Simulation summary

Formula, Symmetry, Case, Theory, Remark, Result
NbFe4Al3, P4/mmm, -, r2SCAN + spin-orbit coupling, -, iron orbital moment m_orb for S ∥ c 0.054 μ_B; iron orbital moment m_orb for S ∥ a 0.052 μ_B
NiRhPt₆ intermetallic, No. 123, -, r2SCAN + spin-orbit coupling, -, magnetocrystalline anisotropy coefficient -3.53 MJ/m³; E_MCA -1.3 meV per magnetic atom
Ba₆RhPd₂Au intermetallic, No. 146, 197Au Mössbauer spectrum, r2SCAN meta-GGA, -, ΔEQ(Au) -0.83 mm/s; Vzz at the Au nucleus -7.80 ×10²¹ V/m²; Au quadrupolar asymmetry parameter ηQ 0.00
calcium tin oxide Ca₂SnO₄, No. 74, "point defect Caᵢ, growth conditions giving the lowest defect formation energy", r2SCAN with HSE06 band edges, further charges may be stable, defect formation energy at the valence band maximum (q = +2) -4.66 eV
β-NaFeO2-structured LiGaO₂(100)/Ru(0001) interface, -, -, r2SCAN+rVV10, this method failed a lab check: a work of adhesion's change between two substrates, interface separation energy 1.54 J m⁻²; work of adhesion (capped at twice the metal surface energy) 1.54 J m⁻²; contact angle 122 degrees
BaIr4In2Ge4, I-42m, 193Ir Mössbauer spectrum, r2SCAN meta-GGA, -, ΔEQ(Ir) -2.49 mm/s; Vzz at the Ir nucleus -16.1 ×10²¹ V/m²; Ir quadrupolar asymmetry parameter ηQ 0.16
tetragonal BaTiO3, P4mm, "Hf on Ba's site, in the growth that favours it most", r2SCAN with HSE06 band edges, "further charges may be stable; By its imaginary polar vibration the perfect crystal would distort at 0 K, and these numbers are for the undistorted form", defect formation energy at the valence band maximum (q = +1) -1.30 eV; defect formation energy at the valence band maximum (q = 0) 2.01 eV
Ta₄FeZn intermetallic, No. 124, -, r2SCAN + spin-orbit coupling, -, tantalum orbital moment m_orb for S ∥ c -0.008 μ_B; tantalum orbital moment m_orb for S ∥ a 0.009 μ_B